First-principles data

Q: What does r2SCAN+U give for Cs3Rb3NiF8 in R-3m, No. 166?
A: The magnetic moment is 0.13 μB per atom.

Q: What does r2SCAN give for Ti11Ir4Zn9 in Cmmm, No. 65?
A: The magnetic moment is 0.12 μB per atom.